Simulation summary

r2SCAN gives Ti$_{4}$AuC$_{2}$ (Cmcm) a colour CIELAB (L*) of 73, a colour CIELAB (a*) of 0.00, a colour CIELAB (b*) of 0.00 and a colour CIELAB (C*) of 0.00.

r2SCAN predicts that SrPd2Zn9 (I41/amd) has a colour CIELAB (L*) of 87, a colour CIELAB (a*) of 1, a colour CIELAB (b*) of 8 and a colour CIELAB (C*) of 8.

r2SCAN gives FeCu$_{2}$Al$_{7}$ (P4/mnc) a colour CIELAB (L*) of 82, a colour CIELAB (a*) of 1, a colour CIELAB (b*) of -2 and a colour CIELAB (C*) of 2.

r2SCAN predicts that Y$_{2}$ZrPd$_{3}$Al$_{3}$ (Amm2) has a colour CIELAB (L*) of 79, a colour CIELAB (a*) of -2, a colour CIELAB (b*) of 3 and a colour CIELAB (C*) of 4.

r2SCAN gives CaFe$_{2}$Ga$_{2}$C (P4/mmm) a colour CIELAB (L*) of 72, a colour CIELAB (a*) of 1, a colour CIELAB (b*) of -4 and a colour CIELAB (C*) of 4.

r2SCAN predicts that HfNiZn (P-62m) has a colour CIELAB (L*) of 80, a colour CIELAB (a*) of -1, a colour CIELAB (b*) of -1 and a colour CIELAB (C*) of 2.

r2SCAN gives Ta$_{6}$C$_{5}$ (C2/m) a colour CIELAB (L*) of 81, a colour CIELAB (a*) of 0.00, a colour CIELAB (b*) of 4 and a colour CIELAB (C*) of 4.

r2SCAN predicts that Zr2MoNi (P4/mmm) has a colour CIELAB (L*) of 80, a colour CIELAB (a*) of 0.00, a colour CIELAB (b*) of 5 and a colour CIELAB (C*) of 5.

r2SCAN+U predicts that CoPt2O6 (P-31m) has a colour CIELAB (L*) of 52, a colour CIELAB (a*) of 3, a colour CIELAB (b*) of -11 and a colour CIELAB (C*) of 11.

r2SCAN gives UCo$_{3}$B$_{2}$ (P6/mmm) a colour CIELAB (L*) of 80, a colour CIELAB (a*) of 1, a colour CIELAB (b*) of 0.00 and a colour CIELAB (C*) of 1.

r2SCAN gives ScPdGa (Pnma) a colour CIELAB (L*) of 75, a colour CIELAB (a*) of 2, a colour CIELAB (b*) of 4 and a colour CIELAB (C*) of 4.

r2SCAN gives Mg6NiRh5 (Immm) a colour CIELAB (L*) of 81, a colour CIELAB (a*) of 0.00, a colour CIELAB (b*) of 3 and a colour CIELAB (C*) of 3.

r2SCAN predicts that Hf$_{2}$ZrZnN (Cmcm) has a colour CIELAB (L*) of 76, a colour CIELAB (a*) of -1, a colour CIELAB (b*) of 6 and a colour CIELAB (C*) of 6.

r2SCAN+rVV10 predicts that Zr$_{2}$TaTe$_{6}$ (C2/m) has a colour CIELAB (L*) of 62, a colour CIELAB (a*) of 10, a colour CIELAB (b*) of 4 and a colour CIELAB (C*) of 11.

r2SCAN predicts that SmNiSi$_{3}$ (Cmmm) has a colour CIELAB (L*) of 77, a colour CIELAB (a*) of 0.00, a colour CIELAB (b*) of 1 and a colour CIELAB (C*) of 1.

r2SCAN gives Ti3SiC2 (P63/mmc) a colour CIELAB (L*) of 77, a colour CIELAB (a*) of 0.00, a colour CIELAB (b*) of 2 and a colour CIELAB (C*) of 2.

r2SCAN gives Sr$_{2}$Ag$_{2}$Zn$_{15}$ (R$\bar{3}$m) a colour CIELAB (L*) of 87, a colour CIELAB (a*) of -1, a colour CIELAB (b*) of 0.00 and a colour CIELAB (C*) of 1.

r2SCAN+rVV10 predicts that Sr4Ni (Cmce) has a colour CIELAB (L*) of 83, a colour CIELAB (a*) of 0.00, a colour CIELAB (b*) of 0.00 and a colour CIELAB (C*) of 0.00.

r2SCAN gives InGa$_{4}$Al (C2/m) a colour CIELAB (L*) of 90, a colour CIELAB (a*) of 0.00, a colour CIELAB (b*) of 1 and a colour CIELAB (C*) of 1.

r2SCAN+rVV10 predicts that NiAuBi$_{3}$ (P2$_{1}$/m) has a colour CIELAB (L*) of 83, a colour CIELAB (a*) of 0.00, a colour CIELAB (b*) of 2 and a colour CIELAB (C*) of 2.

r2SCAN gives Li$_{2}$PtGa$_{2}$ (R$\bar{3}$m) a colour CIELAB (L*) of 82, a colour CIELAB (a*) of -2, a colour CIELAB (b*) of 14 and a colour CIELAB (C*) of 14.

r2SCAN gives Y$_{4}$GeSe$_{3}$ (I4/mmm) a colour CIELAB (L*) of 60, a colour CIELAB (a*) of -1, a colour CIELAB (b*) of -1 and a colour CIELAB (C*) of 2.

r2SCAN gives Ca$_{5}$LaTl$_{6}$ (Cmmm) a colour CIELAB (L*) of 81, a colour CIELAB (a*) of 4, a colour CIELAB (b*) of 1 and a colour CIELAB (C*) of 4.

r2SCAN predicts that Co7Ru (Fm-3m) has a colour CIELAB (L*) of 84, a colour CIELAB (a*) of -2, a colour CIELAB (b*) of 4 and a colour CIELAB (C*) of 4.

r2SCAN predicts that Sc4Pd2Ga (R-3m) has a colour CIELAB (L*) of 72, a colour CIELAB (a*) of 4, a colour CIELAB (b*) of 5 and a colour CIELAB (C*) of 7.

r2SCAN+rVV10 predicts that Ba$_{2}$La$_{3}$S$_{6}$ (C2/m) has a colour CIELAB (L*) of 42, a colour CIELAB (a*) of 4, a colour CIELAB (b*) of -8 and a colour CIELAB (C*) of 9.

r2SCAN gives TiMnCu$_{4}$Al$_{2}$ (P4/mmm) a colour CIELAB (L*) of 74, a colour CIELAB (a*) of 2, a colour CIELAB (b*) of -2 and a colour CIELAB (C*) of 3.

r2SCAN predicts that Y$_{3}$Ni$_{4}$Zn$_{2}$ (Amm2) has a colour CIELAB (L*) of 81, a colour CIELAB (a*) of 1, a colour CIELAB (b*) of 5 and a colour CIELAB (C*) of 5.

r2SCAN gives VMnRuZn (F$\bar{4}$3m) a colour CIELAB (L*) of 77, a colour CIELAB (a*) of 1, a colour CIELAB (b*) of -2 and a colour CIELAB (C*) of 3.

r2SCAN gives MgRh$_{3}$In$_{2}$ (P$\bar{3}$m1) a colour CIELAB (L*) of 78, a colour CIELAB (a*) of -1, a colour CIELAB (b*) of 3 and a colour CIELAB (C*) of 3.

r2SCAN gives Co2Sc3B2N3 (I4/mmm) a colour CIELAB (L*) of 68, a colour CIELAB (a*) of -2, a colour CIELAB (b*) of 2 and a colour CIELAB (C*) of 3.

r2SCAN gives LiVS2 (P-3m1) a colour CIELAB (L*) of 58, a colour CIELAB (a*) of -1, a colour CIELAB (b*) of -4 and a colour CIELAB (C*) of 4.